compound	space group	system	theory	result
MgCdSi2P4	No. 82	point defect Sb_Cd, 1 out of 4	SevenNet-l3i5 (machine-learned potential)	energy of substitution 1.29 eV
NbPd2	-	(110) surface slab, approximately 9 Å thick, with Hf on the outermost Nb sites	DFT-PBEsol	workfunction 4.38 eV
ScHfZr2	No. 62	point defect Ta_Zr (site 2 of 2), 1 out of 16	MS-PBEl	average DOS within approximately ±0.4 eV of the Fermi level 0.956 states/eV per atom
Cu2PbS2Se	No. 8	-	PET-OMat-S (machine-learned potential)	average volume per atom 22.5 Å³/atom
Ni5ZnP	P4/mmm	Te substituting for P, 1 in 4	DFT (r2SCAN)	energy of substitution 2.74 eV
CsCl2	No. 139	neutral point defect V_Cl (6-fold site), supercell size: 30 atoms	r²SCAN+D4	net spin magnetization integrated over the cell 1 Bohr magnetons; largest single-site spin moment (m_max) 0.545 Bohr magnetons
(001)-oriented CoPd2 surface	No. 12	film 17.8 angstroms in thickness	DFT-PBEsol	average nearest-neighbour interatomic distance 2.511 angstrom; film thickness measured between the outermost atomic centers 16.11 angstrom; minimum nearest-neighbour distance 2.451 angstrom
(100)-oriented HfAuAg surface	No. 129	film 10.3 angstroms in thickness	HISS+SOC	calculated energy gap 0.00 eV
ordered Sn0.25Ge0.75Se2	No. 5	-	TPSSh	calculated widest DOS gap near the Fermi level E_F 2.428 eV; calculated energy gap between occupied and unoccupied states 2.428 eV
ScAl2Si2	P-3m1	(0001) surface, 6.2 Å film	MS2	average DOS within approximately ±0.2 eV of the Fermi level 0.492 states/eV per atom
(110)-oriented TaAu5 surface	No. 12	film 8.3 angstroms in thickness	hybrid DFT (HSE06)	calculated energy gap 0.00 eV
SnW3Se8	No. 164	-	optB88-vdW	average DOS within approximately ±0.4 eV of the Fermi level 0.559 states/eV per atom
KTaO3	Pm-3m	Ru substituting for Ta, 1 in 8	BEEF-vdW	net spin magnetization integrated over the cell 3.001 Bohr magnetons; largest single-site spin moment (m_max) 1.806 Bohr magnetons
RhPtGe2	No. 31	point defect Ru_Rh, 1 out of 8	DFT-PBEsol	average DOS within approximately ±0.4 eV of the Fermi level 0.248 states/eV per atom
Ca2AuZn4Si3	No. 115	point defect Zr_Ca, 1 out of 8	HSEsol	average DOS within approximately ±0.4 eV of the Fermi level 0.212 states/eV per atom
ZrTa2AlC2	No. 194	neutral point defect V_C, supercell size: 48 atoms	DFT (r2SCAN)	average outward relaxation of the first-neighbor shell around the defect 0.047 angstrom; largest displacement of a host atom 0.054 angstrom